DFT results

With DFT (r2SCAN), we obtain for LaLiH<sub>2</sub>O (Pnma) an energy of formation of -1.6 eV per atom.
With DFT (r2SCAN), we obtain for Pd<sub>6</sub>HfY (R-3m) an energy of formation of -0.9 eV per atom.